[r2SCAN+rVV10 on rev-vdW-DF2 geometries] bare Nb(110) substrate, ordered monolayer of the carboxylic acid C5H10O2 (R-COOH → RCOO* + ½ H2, R = butyl) (remark: not checked against measurements; a small difference, which magnifies errors; at one density or more, a carboxylate has bent over, and binds through its carbon too): ΔE per added molecule (3.72 → 4.34 molecules/nm², ΔE < 0 favorable) = -3.3 eV, ΔE per added molecule (4.34 → 5.21 molecules/nm², ΔE < 0 favorable) = -2.7 eV
[rev-vdW-DF2] bare Ag(111) substrate, ordered monolayer of the amine C4H11N (R-NH2 → RNH2*, R = butyl) (remark: not checked against measurements; a small difference, which magnifies errors; at one density or more, not every molecule is bonded to the surface): ΔE per added molecule (3.97 → 4.63 molecules/nm², ΔE < 0 favorable) = 0.0 eV, ΔE per added molecule (4.63 → 5.56 molecules/nm², ΔE < 0 favorable) = -1.4 eV
[r2SCAN+rVV10 on rev-vdW-DF2 geometries] bare Al(111) substrate, ordered monolayer of the phosphonic acid C6H7O3P (R-PO(OH)2 → RPO3H* + ½ H2, R = phenyl) (remark: not checked against measurements; a thicker slab binds a little more weakly; a small difference, which magnifies errors): ΔE per added molecule (3.63 → 4.15 molecules/nm², ΔE < 0 favorable) = -2.7 eV, ΔE per added molecule (4.15 → 4.84 molecules/nm², ΔE < 0 favorable) = -2.8 eV
[optB88-vdW on rev-vdW-DF2 geometries] bare tetragonal SrTiO3(001), SrO-ended, ordered monolayer of the carboxylic acid C9H18O2 (R-COOH → RCOO* + H*, R = octyl, H* on a surface anion) (remark: not checked against measurements; a small difference, which magnifies errors): ΔE per added molecule (3.30 → 4.95 molecules/nm², ΔE < 0 favorable) = -2.5 eV
[BEEF-vdW on rev-vdW-DF2 geometries] bare Ni(111) substrate, ordered monolayer of the sulfonic acid C6H6O3S (R-SO3H → RSO3* + ½ H2, R = phenyl) (remark: not checked against measurements; a small difference, which magnifies errors): ΔE per added molecule (3.21 → 3.85 molecules/nm², ΔE < 0 favorable) = -0.9 eV, ΔE per added molecule (3.85 → 4.81 molecules/nm², ΔE < 0 favorable) = 0.0 eV
[r2SCAN+rVV10 on rev-vdW-DF2 geometries] unfunctionalized GaN(10-10), ordered monolayer of the thiol C7H8S (R-SH → RS* + H*, R = benzyl, H* on a surface anion) (remark: not checked against measurements; a small difference, which magnifies errors): ΔE per added molecule (2.43 → 3.04 molecules/nm², ΔE < 0 favorable) = -2.6 eV, ΔE per added molecule (3.04 → 4.06 molecules/nm², ΔE < 0 favorable) = -3.4 eV
[BEEF-vdW on rev-vdW-DF2 geometries] bare TiN(100), ordered monolayer of the alcohol C8H18O (R-OH → RO* + ½ H2, R = octyl) (remark: not checked against measurements; a small difference, which magnifies errors): ΔE per added molecule (3.20 → 3.74 molecules/nm², ΔE < 0 favorable) = -1.8 eV, ΔE per added molecule (3.74 → 4.48 molecules/nm², ΔE < 0 favorable) = -1.3 eV
[r2SCAN+rVV10 on rev-vdW-DF2 geometries] (001) face of bare monoclinic ZrO2, ordered monolayer of the phosphonic acid C8H19O3P (R-PO(OH)2 → RPO3H* + H*, R = octyl, H* on a surface anion) (remark: not checked against measurements; the surface may rebuild to a lower form; a small difference, which magnifies errors; at one density or more, protons moved, so the layer isn't quite the equation's product; at one density or more, includes a rearrangement of the surface): ΔE per added molecule (2.48 → 3.73 molecules/nm², ΔE < 0 favorable) = -3.5 eV